Simulation summary

crystal  symmetry  system  functional  remark  result
Rb2ThPbS4  P2/m  neutral antisite lead on the thorium sublattice (Pb_Th), 32-atom cell  GGA-PBEsol  doubtful: the moment doesn't fit the electron count, so bands are partly filled on this k-mesh  total magnetization of the cell 0.752 Bohr magnetons; maximum site-projected spin moment 0.097 Bohr magnetons
Tl3TiOF5  P1  antimony atom occupying a titanium lattice site (Sb_Ti), 1 in 4  r²SCAN  -  total magnetization of the cell 1 Bohr magnetons; maximum site-projected spin moment 0.169 Bohr magnetons
LiNbO3-type ZnSnO3  R3c  Re substituting for Sn, 1 in 8  LDA+U  -  total magnetization of the cell 2.926 Bohr magnetons; maximum site-projected spin moment 2.208 Bohr magnetons
pyrite-type PbO2  Pa-3  indium atom occupying a lead lattice site (In_Pb), 1 in 8  N12  -  total magnetization of the cell 1.031 Bohr magnetons; maximum site-projected spin moment 0.097 Bohr magnetons
Sr2FeTaO6  Fm-3m  F substituting for O, 1 in 24  r²SCAN  not the ground state  total magnetization of the cell 19 Bohr magnetons
Ga4BAs3Sb2  R3m  neutral hydrogen in an interstitial position (H_i), 40-atom cell  r2SCAN+D3(BJ)  doubtful  total magnetization of the cell 1 Bohr magnetons; maximum site-projected spin moment 0.170 Bohr magnetons
SiO2  C2/m  magnesium atom occupying a silicon lattice site (Mg_Si) (site 1 of 2), 1 in 12  GGA-PBEsol  doubtful: it relaxed to a cell whose proportions differ from the given one's by over 8%  total magnetization of the cell 2 Bohr magnetons; maximum site-projected spin moment 0.314 Bohr magnetons
SnGe5  P63mc  phosphorus atom occupying a germanium lattice site (P_Ge) (site 4 of 5), 1 in 40  HSE  doubtful  total magnetization of the cell 0.500 Bohr magnetons; maximum site-projected spin moment 0.028 Bohr magnetons
K2NaRhH6  P-3m1  neutral missing hydrogen atom (v_H), 30-atom cell  Hartree-Fock  -  total magnetization of the cell 1 Bohr magnetons; maximum site-projected spin moment 0.352 Bohr magnetons
21R-SiC  -  manganese atom occupying a silicon lattice site (Mn_Si) (site 1 of 7), 3.57% Mn  GGA-PBEsol  -  total magnetization of the cell 3 Bohr magnetons; maximum site-projected spin moment 2.405 Bohr magnetons
kagome-staircase Ni3V2O8  -  gallium atom occupying a vanadium lattice site (Ga_V), 1 in 4  r²SCAN  -  total magnetization of the cell 10 Bohr magnetons; maximum site-projected spin moment 1.616 Bohr magnetons
ZnO  -  chromium atom occupying a zinc lattice site (Cr_Zn), 1 in 24  GGA-PBEsol  doubtful: the moment doesn't fit the electron count, so bands are partly filled on this k-mesh  total magnetization of the cell 3.429 Bohr magnetons; maximum site-projected spin moment 2.545 Bohr magnetons
Al7P5As2  Cm  neutral missing aluminum atom (v_Al) (site 1 of 7), 42-atom cell  PBEsol+SOC  doubtful: the moment doesn't fit the electron count, so bands are partly filled on this k-mesh  total magnetization of the cell 2.403 Bohr magnetons; maximum site-projected spin moment 0.236 Bohr magnetons; largest magnitude of the atomic orbital moment μL 0.001 Bohr magnetons
Nb4MoSSe9  R3m  antimony atom occupying a selenium lattice site (Sb_Se) (site 8 of 9), 3.7% Sb  rVV10  doubtful  total magnetization of the cell 2.178 Bohr magnetons
Fr2AgInCl6  Fm-3m  lead atom occupying an indium lattice site (Pb_In), 1 in 4  r²SCAN  doubtful  total magnetization of the cell 0.251 Bohr magnetons; maximum site-projected spin moment 0.028 Bohr magnetons
Al7P3As3Sb  Imm2  neutral P vacancy (site 2 of 3), 28-atom cell  HSE  doubtful  total magnetization of the cell 0.000 Bohr magnetons; maximum site-projected spin moment 0.048 Bohr magnetons
VOF2  P21/c  chlorine atom occupying an oxygen lattice site (Cl_O), 1 in 8  r²SCAN  -  total magnetization of the cell 9 Bohr magnetons; maximum site-projected spin moment 1.451 Bohr magnetons
Si2CN4  Aea2  rhodium atom occupying a silicon lattice site (Rh_Si), 6.25% Rh  r²SCAN  -  total magnetization of the cell 1 Bohr magnetons; maximum site-projected spin moment 0.400 Bohr magnetons
Ba2LaRuO6  R-3  titanium atom occupying a lanthanum lattice site (Ti_La), 1 in 4  r²SCAN  not the ground state  total magnetization of the cell 11 Bohr magnetons; maximum site-projected spin moment 1.809 Bohr magnetons
PtTeCl2  P21/m  Bi substituting for Pt, 1 in 8  rVV10  -  total magnetization of the cell 1 Bohr magnetons; maximum site-projected spin moment 0.320 Bohr magnetons
B3 BeSe  -  germanium atom occupying a selenium lattice site (Ge_Se), 1 in 27  BEEF-vdW  -  total magnetization of the cell 1.999 Bohr magnetons; maximum site-projected spin moment 0.526 Bohr magnetons
wurtzite-stannite Cu2ZnSiSe4  -  iron atom occupying a zinc lattice site (Fe_Zn), 1 in 4  r2SCAN+rVV10  -  total magnetization of the cell 4 Bohr magnetons; maximum site-projected spin moment 3.320 Bohr magnetons
Hf3Zr2SSe9  P3m1  Sb substituting for Se (site 1 of 9), 1 in 36  rVV10  doubtful: the moment doesn't fit the electron count, so bands are partly filled on this k-mesh  total magnetization of the cell 0.555 Bohr magnetons; maximum site-projected spin moment 0.162 Bohr magnetons
CsCdVCl6  P312  neutral hydrogen in an interstitial position (H_i), 27-atom cell  TASK  -  total magnetization of the cell 7 Bohr magnetons; maximum site-projected spin moment 2.435 Bohr magnetons
monoclinic WO3  P21/c  germanium atom occupying a tungsten lattice site (Ge_W) (site 2 of 2), 1 in 8  r²SCAN  -  total magnetization of the cell 2 Bohr magnetons; maximum site-projected spin moment 0.715 Bohr magnetons
ordered Ga0.75Al0.25P0.375As0.625  Pm  neutral antisite aluminum on the phosphorus sublattice (Al_P) (site 1 of 3), 32-atom cell  mBEEF  doubtful: the moment doesn't fit the electron count, so bands are partly filled on this k-mesh  total magnetization of the cell 0.593 Bohr magnetons; maximum site-projected spin moment 0.062 Bohr magnetons
CoFeNiO4  Imma  neutral O vacancy (next to 2 Co, 1 Fe and 1 Ni), 28-atom cell  r²SCAN  doubtful: the run may have ended in a false, metastable or unconverged electronic or spin state  total magnetization of the cell 32 Bohr magnetons
AgNCO  P21/m  Ni substituting for Ag, 1 in 8  r2SCAN+rVV10  -  total magnetization of the cell 1 Bohr magnetons; maximum site-projected spin moment 0.978 Bohr magnetons
CsLaTe2  P63/mmc  bismuth atom occupying a tellurium lattice site (Bi_Te), 6.25% Bi  TASK  -  total magnetization of the cell 1 Bohr magnetons; maximum site-projected spin moment 0.349 Bohr magnetons
MnB2GeO6  R-3  silicon atom occupying a boron lattice site (Si_B), 1 in 8  r2SCAN+rVV10  -  total magnetization of the cell 19 Bohr magnetons; maximum site-projected spin moment 4.346 Bohr magnetons
HfZr2S4Se2  P-3m1  arsenic atom occupying a selenium lattice site (As_Se), 1 in 8  r2SCAN+rVV10  doubtful: the moment doesn't fit the electron count, so bands are partly filled on this k-mesh  total magnetization of the cell 0.750 Bohr magnetons; maximum site-projected spin moment 0.236 Bohr magnetons
KBiS2  P-3m1  neutral missing bismuth atom (v_Bi), 36-atom cell  GGA-PBEsol  doubtful: the moment doesn't fit the electron count, so bands are partly filled on this k-mesh  total magnetization of the cell 1.905 Bohr magnetons; maximum site-projected spin moment 0.068 Bohr magnetons